| Formula | Space group | Case | Functional | Remark | Result |
|---|---|---|---|---|---|
| gas-phase reaction GaMe3(thf) → GaMe3 + THF | - | thf: tetrahydrofuran | a collision-limit estimate on CCSD(T)//PBE0-D3(BJ) | not checked against measurements | log10 of an upper bound on the high-pressure rate constant in s⁻¹ (200 °C) 11.2; log10 of an upper bound on the high-pressure rate constant in s⁻¹ (300 °C) 12.4 |
| amorphous Ga-Zn oxide (Ga:Zn = 2:1) | - | 24 Zn atoms, defect-free, quenched sample 1 | DFT (r2SCAN) | not checked against measurements; a learned potential made the glass | standard deviation over atoms of the initial-state Zn 1s shift 0.28 eV; lowest initial-state Zn 1s binding-energy shift (relative to their mean) -0.49 eV; highest initial-state Zn 1s binding-energy shift (relative to their mean) 0.55 eV |
| 3C-SiC | - | W interstitial, under the most favourable growth conditions for the dopant, Δμ_W = -0.15 eV relative to the elemental phase | r2SCAN with HSE06 band edges | a lower state may be missing; not checked against measurements | formation energy with Fermi level at valence band top (charge +2) 7.96 eV; formation energy with Fermi level at valence band top (charge +1) 9.10 eV; formation energy with Fermi level at valence band top (charge 0) 11.04 eV; formation energy with Fermi level at valence band top (charge -1) 13.72 eV; formation energy with Fermi level in mid gap 10.19 eV |
| regular In-O bond near the a-Al2O3/a-InGaZnO4 interface | - | 2.0 Å into the amorphous InGaZnO4 from interface 1, total charge 0, reaction: In-O + NH3 → In-NH2 + H-O | HISS | one path at one site in one model; the bonds that change differ from those named; an end point may not be fully relaxed; more than one step, with one saddle converged; the path dips below its end; not checked against measurements | reverse barrier 0.52 eV |
| AlN (wurtzite), Mg content 4.17% and Si content 4.17% of cation sites | - | 0 GPa, Al44Mg2Si2N48 quasirandom supercell, single configuration, one polar domain | hybrid DFT (HSE06) | not checked against measurements | piezoelectric constant e33 1.52 C/m²; piezoelectric constant e31 -0.60 C/m²; piezoelectric constant e15 -0.32 C/m²; piezoelectric constant e31,f of a clamped film -1.04 C/m² |
| monoclinic HfO2 | P2_1/c | As at the Hf position, N↑ − N↓ equivalent to 1 μB at q = -4 and 0 μB at q = -5 | DD-r2SCAN | it has rearranged away from the named sites; one charge is never the lowest (negative U); such values missed their lab check | vertical emission energy if radiative (electron capture at charge -4) 0.58 eV; vertical photoionization energy (electron release from charge -5) 2.37 eV |
| adsorbed ruthenium cluster of 2 atoms on clean TiN(100) | - | lowest in energy among the flat-lying isomers | r2SCAN+rVV10 | - | shortest Ru-Ru distance within the cluster 2.50 Å; shortest distance to a surface N atom 1.92 Å; net Bader charge on the cluster -0.76 e; net Hirshfeld spin moment on the cluster 2.0 μB; adhesion energy against the free cluster frozen in this shape (positive if bound) 5.96 eV |
| methylated a-SiO2 representing SiOCH, with surface densities of 2.8 nm⁻² for Si-CH3 and 1.4 nm⁻² for OH | - | reaction [C4H10O3Si]H* + RuO4 → [C4H10O3Si]ORuO2(OH)* at a full inhibitor layer of butyltrihydroxysilane (bound by Si(nBu)(OH)3 → SiC4H11O3* + H*; 2.8 per nm²), 10 Pa gas pressure, 1.45 nm² cell | transition-state theory on r2SCAN+rVV10 | not checked against measurements; an unconfirmed saddle; one patch of a glass that a learned potential made; the product can fall back, so it assumes a further step that takes 1 s; the slab may have a lower form; with estimated vibrations | log10 of the net rate per site in s⁻¹, ignoring competing reactions (150 °C) -4.6; log10 of the net rate per site in s⁻¹, ignoring competing reactions (250 °C) -4.0; log10 of the net rate per site in s⁻¹, ignoring competing reactions (350 °C) -5.2 |
| AlH(CH2CHCH2)* fragmentation step giving AlH* + CH2CHCH2* on an IrAl(110) slab with an Al/Ir mixed termination | - | - | optB88-vdW//rev-vdW-DF2 | this method puts whole depositions too far uphill | reaction energy (each species adsorbed separately) -0.26 eV |
| atomic I adlayer on Al/Rh-terminated RhAl(110) | - | in-plane cell area 1.01 nm² | r2SCAN+rVV10//rev-vdW-DF2 | not checked against measurements; at best metastable in rev-vdW-DF2 | mean formation energy per adsorbate (8.9 per nm², against I2(g)) -1.16 eV |
| HfO2 (polar orthorhombic Pca2₁) doped with Ba on 3.12% of the cation sublattice and charge-balanced by vacancies on 1.56% of O sites | - | (111) film under -3% biaxial strain, one quasirandom Hf31BaO63 supercell, lowest of the unconstrained polarization-reversal paths found, 32 f.u. reversed | HSE06 on r2SCAN+rVV10 geometries | not checked against measurements | switching barrier 22.5 meV per formula unit |
| Ir_2 cluster on monolayer MoTe2 | - | most stable 3D or vertical isomer | r2SCAN+rVV10 | - | shortest Ir-Ir distance within the cluster 2.31 Å; shortest distance to a surface Te atom 2.54 Å; net Bader charge on the cluster -0.45 e; net Hirshfeld spin moment on the cluster 3.0 μB; adhesion energy against the free cluster frozen in this shape (positive if bound) 3.19 eV |